[RPBE on rescaled rev-vdW-DF2 geometries] inward diffusion of O at the Al-terminated γ-TiAl(110) surface, indices of the four-atom cell, the most weakly bound atom of an adsorbed layer of 10.2 O atoms/nm² (7 per cell), with the others left on the surface, from its most stable site up to 2.15 Å deep to that 2.15 to 5 Å deep (remark: not checked against measurements; metastable, as a structure with another adatom moved lies lower): overall barrier (without zero-point energy) = 1.34 eV
[PBEsol] α-cristobalite SiO2(101) with a single-silanol density of 4.9 nm⁻², band of the O-H stretch of OH bonded to In (one mode per cell) at the reacting site after the step In-O-H* + HfCl4 → In-O-HfCl3* + HCl (earlier: InMe3 binds at O-H and loses Me as CH4, then H2O replaces the grafted group's Me with OH, releasing CH4 (twice)), simulation cell of 1.6 nm² (remark: not checked against measurements; another conformer than in r2SCAN+rVV10; the product may have lower forms; rough, from few k-points): infrared intensity (per cell, summed over both in-plane directions) = 69 km/mol
[r2SCAN+rVV10] hydroxylated MgO(111), with 13.1 bridging OH per nm², surface O atom (bonded to 2 H and 3 Mg; donating an H bond to Cl, donating an H bond to O; 0.2 Å above the adsorbate-free surface's top heavy atom) beside intact adsorbed BCl3, coverage 1.09 per nm² (remark: a bond of the surface opens): shortest bond length O-H = 0.99 Å, longest bond length O-H = 1.01 Å, shortest bond length O-Mg = 2.15 Å, longest bond length O-Mg = 2.33 Å, hydrogen-bond length from H to its acceptor (donated to Cl) = 1.90 Å, hydrogen-bond length from H to its acceptor (donated to O) = 1.84 Å
[r2SCAN on PBEsol geometries] Ir [Fm-3m], randomly placed Zn atoms on Ir sites, 12.0 per 100 lattice sites: rough share of the projected density of states at the Fermi level (on Ir) = 98 %, rough share of the projected density of states at the Fermi level (on Zn) = 2 %
[binary-encounter-Bethe (BEB) theory on G0W0 levels//ωB97X-D3(BJ)] gaseous WO2(OMe)2, name: dimethoxodioxotungsten (remark: not checked against measurements): peak total electron-impact ionization cross section = 16.9 Å², electron energy at the peak of the ionization cross section = 87 eV
[r²SCAN] AlAs [F-43m], pure shear stress on the (001) plane in the [110] direction: distance between the Al-As neighbours that the load stretches most (at 0% shear strain) = 2.457 Å, distance between the Al-As neighbours that the load stretches most (at 1.4% shear strain) = 2.465 Å, distance between the Al-As neighbours that the load stretches most (at 3.5% shear strain) = 2.475 Å, distance between the Al-As neighbours that the load stretches most (at 7% shear strain) = 2.495 Å, distance between the Al-As neighbours that the load stretches most (at 10.5% shear strain) = 2.516 Å, distance between the Al-As neighbours that the load stretches most (at 14% shear strain) = 2.540 Å
[PBEsol on HSE06 geometries] 3C-SiC [F-43m], P on Si's site next to a vacancy of C, 3C polytype, charge +2, spin 1/2, about C3v symmetry, nucleus: Si with 3 C at 1.84 to 1.86 Å, 3.27 Å from the atom with the most spin, mean of 3 alike: net spin on the atom (in its Voronoi cell) = 0.075 electrons
[r2SCAN+rVV10] BCl3 adsorption on GaN(0001) with F coverage of three quarters relative to the top Ga atoms, molecularly adsorbed at 0.95 per nm² (remark: the slab has an unscreened polarization field; a bond of the surface opens): net Bader charge on the adsorbate = 0.29 e, vacuum level shift on adsorption = -0.47 eV